DFT results

PdPt₃ [Cmmm], at the lattice parameters of Pt₃Cu / r²SCAN / total EPC strength λ: 0.456 / 300 K electron mean free path: 6.506 nm
ZnPt2Si2 [C2/m] / AM05 / computed band gap: 0.00 eV
O₂SbY₂ [I4/mmm] / r²SCAN / elastic constant C33: 128.9 GPa / elastic constant C44: 21.99 GPa / polycrystalline Poisson's ratio ν (Hill average): 0.297 / longitudinal wave velocity of the polycrystalline aggregate: 4.806 km/s / aggregate shear-wave velocity V_S: 2.582 km/s / Debye temperature from elastic wave velocities: 318.2 K
NiAs-type BaO, ε_[11̄00] = +1.2%, uniaxial / r²SCAN / average Poisson strain: -0.374 %
LiSe₂Ta [P6̄m2] / r²SCAN / cell volume per atom: 18.6 Å3/atom
AsN₆PZn₄ [Cm] / DFT-LDA / m_h* (harmonic average over directions): 0.844 m_e / mixing energy relative to Zn₂PN₃ and Zn₂AsN₃ in the Cmc21 structure: 4.613 meV atom⁻¹
KNaScTe₄Y [P2/m] / SOGGA (remark: doubtful: it includes the strain energy of another functional's geometry) / ΔH_f: -1.20 eV/atom
Cu₂GeTi [P4/mmm] / HSE / Debye temperature from elastic wave velocities: 382.2 K
AlSb [P6₃/mmc] / r²SCAN (remark: doubtful) / electronic density of states near the Fermi level (within about 0.2 eV): 0.304 states/eV per atom
BaTiMnSb2O [Pmmm] / r²SCAN / ΔH_f: -1.33 eV/atom
Mo₂P₃V [R32] / GGA-PBEsol / K_0: 221 GPa
FeTi₄ [I4/m] / GGA-PBEsol / electronic density of states near the Fermi level (within about 0.2 eV): 1.300 states/eV per atom / modulus of rigidity (Hill average): 53.59 GPa / isotropic Young's modulus in the Voigt–Reuss–Hill (VRH) scheme: 142.4 GPa / elastic constant C11: 211.4 GPa / elastic constant C12: 107.9 GPa / elastic constant C13: 92.53 GPa
zinc-blende MgSe [F-43m], -1.5% biaxial strain in the (001) plane / GGA-PBEsol (remark: without LO-TO splitting) / highest Γ-point phonon frequency: 278 1/cm
Al₉CuRu₂ [P3̄m1] / PET-OMat-S (machine-learned potential) / K_0: 125 GPa
CuPtY₂ [P4/mmm] / HSE / K_0: 92 GPa
wurtzite ZnSe [P63mc], -1.5% biaxial strain in the (10-10) plane / r²SCAN+D4 / lowest zone-center optical phonon frequency (negative if imaginary): 51.04 1/cm / average high-frequency dielectric constant: 6.278 / orientationally averaged refractive index in the long-wavelength limit: 2.506 [measured: unstrained ZnSe (F-43m): electronic permittivity = 6, refractive index = 2.4 (mean value)]
SSc₂SeTe [P2₁/m] / rVV10 / lowest zone-center optical phonon frequency (negative if imaginary): 56.76 1/cm
Li3Tl [Fm-3m], at 3 GPa / DFT-LDA (remark: without LO-TO splitting) / highest Γ-point phonon frequency: 400 1/cm
InAlBP3 [Cm], -1.2% uniaxial strain along [010] / WC / cell volume per atom: 18.3 Å3/atom
TlInS [Cmcm], -2.4% biaxial strain in the (001) plane / DFT-LDA / electronic density of states near the Fermi level (within about 0.2 eV): 0.194 states/eV per atom / strain energy E_s: 10.54 meV atom⁻¹ / average of the two in-plane principal stresses (tension taken as positive): -2.966 GPa
C₂PSV₄ [P6̄m2] / HSEsol / electronic density of states near the Fermi level (within about 0.2 eV): 0.402 states/eV per atom
CeSnO4 [P4/mmm] / PBE0 / computed band gap: 2.79 eV
zinc blende Si₀.₅Ge₀.₅, ε_[001] = +2.4%, uniaxial / Tersoff (force field) / cell volume per atom: 21.5 Å3/atom
C₄NbTaW₂ [Pmmm] / HSE / computed band gap: 0.00 eV